{"formula": "Bi2MnPdO6", "sg": "R3", "xc": "r²SCAN+U", "magnetic moment [μB/atom]": 0.00}
{"formula": "Au6Pd5Rh", "sg": "#71", "xc": "DFT (r2SCAN)", "magnetic moment [μB/atom]": 0.13}
{"formula": "SnNiMn", "sg": "#216", "xc": "DFT (r2SCAN)", "magnetic moment [μB/atom]": 1.24}
{"formula": "MnSn(PO4)2", "sg": "P21/m", "xc": "r²SCAN+U", "magnetic moment [μB/atom]": 0.00}
{"formula": "Fe4VTa5", "sg": "#123", "xc": "DFT (r2SCAN)", "magnetic moment [μB/atom]": 0.25}
{"formula": "MoVNb3", "sg": "#12", "xc": "DFT (r2SCAN)", "magnetic moment [μB/atom]": 0.00}
{"formula": "MnHgTl2Br6", "sg": "#2", "xc": "r²SCAN+U+rVV10", "magnetic moment [μB/atom]": 0.00}
{"formula": "EuTcP2O8", "sg": "#12", "xc": "DFT (r2SCAN)", "magnetic moment [μB/atom]": 0.33}
{"formula": "NiCrSrP2", "sg": "#119", "xc": "DFT (r2SCAN)", "magnetic moment [μB/atom]": 0.40}
{"formula": "TcAgCl6", "sg": "#12", "xc": "r²SCAN+rVV10", "magnetic moment [μB/atom]": 0.00}
{"formula": "CsAg2PuBr6", "sg": "P-1", "xc": "r²SCAN+U", "magnetic moment [μB/atom]": 0.50}
{"formula": "FeTlRbCl4", "sg": "#2", "xc": "r²SCAN+U+rVV10", "magnetic moment [μB/atom]": 0.00}
{"formula": "MnCu4Zn", "sg": "P4/mmm", "xc": "DFT (r2SCAN)", "magnetic moment [μB/atom]": 0.00}
{"formula": "PtNi", "sg": "#139", "observed": "PtNi (disordered, Fm-3m): saturation moment per atom = 0.25 μB (disordered, vibrating sample magnetometer)", "xc": "DFT (r2SCAN)", "magnetic moment [μB/atom]": 0.59}
{"formula": "InNiFe2N", "sg": "#123", "xc": "DFT (r2SCAN)", "magnetic moment [μB/atom]": 0.00}
{"formula": "MnK2Cl5", "sg": "#107", "xc": "r²SCAN+U+rVV10", "magnetic moment [μB/atom]": 0.50}
{"formula": "Co2MnV", "sg": "#225", "xc": "DFT (r2SCAN)", "magnetic moment [μB/atom]": 1.48}
{"formula": "Ba6RhPd2Au", "sg": "R3", "xc": "DFT (r2SCAN)", "magnetic moment [μB/atom]": 0.04}
{"formula": "Li2CrP2O8", "sg": "#9", "xc": "r²SCAN+U", "magnetic moment [μB/atom]": 0.15}
{"formula": "AlFe7", "sg": "#225", "xc": "DFT (r2SCAN)", "magnetic moment [μB/atom]": 2.35}
{"formula": "InSrBa4", "sg": "#123", "xc": "DFT (r2SCAN)", "magnetic moment [μB/atom]": 0.00}
{"formula": "RuNpCu2O8", "sg": "#65", "xc": "DFT (r2SCAN)", "magnetic moment [μB/atom]": 0.00}
{"formula": "Pt3Rh3Ni2", "sg": "#47", "xc": "DFT (r2SCAN)", "magnetic moment [μB/atom]": 0.51}
{"formula": "CaLaCo2", "sg": "Amm2", "xc": "DFT (r2SCAN)", "magnetic moment [μB/atom]": 0.00}